Calculated properties

r2SCAN+rVV10 run on IrI2Cl (C2/m) finished: formation enthalpy = -0.37 eV/atom
rev-vdW-DF2 run on Pt2SI2 (I4_1/amd) finished: formation enthalpy = -0.19 eV/atom
r2SCAN+U run on CoF4 (P-1) finished: formation enthalpy = -1.65 eV/atom
r2SCAN+rVV10 run on Nb3SeI7 (P3m1) finished: formation enthalpy = -0.74 eV/atom
r²SCAN run on KNaEuTaO5 (P4/nmm) finished: formation enthalpy = -2.82 eV/atom
GGA-PBE run on Pt9B (R3m) finished: formation enthalpy = -0.05 eV/atom
r²SCAN run on CsK2CuO2 (I4/mmm) finished: formation enthalpy = -1.18 eV/atom
r²SCAN run on Sc3In3Sn4 (Cmmm) finished: formation enthalpy = -0.40 eV/atom
r²SCAN run on Mn5Co7B6 (Pmm2) finished: formation enthalpy = -0.33 eV/atom
r2SCAN+D4 run on (C2H6O)2(Br2) (C2/m) finished: formation enthalpy = -0.29 eV/atom
GGA-PBE run on Ta2RuB2 (P4/mbm) finished: formation enthalpy = -0.67 eV/atom
GGA-PBE run on MnSCl (Pmmn) finished: formation enthalpy = -0.78 eV/atom
GGA-PBE run on SrPt (Cmcm) finished: formation enthalpy = -0.78 eV/atom
r2SCAN+rVV10 run on Bi2Ni5O12 (C2/m) finished: formation enthalpy = -1.10 eV/atom
optB86b-vdW run on Bi2O2S (P4/nmm) finished: formation enthalpy = -1.00 eV/atom
r²SCAN run on TiCuGe (P6_3/mmc) finished: formation enthalpy = -0.41 eV/atom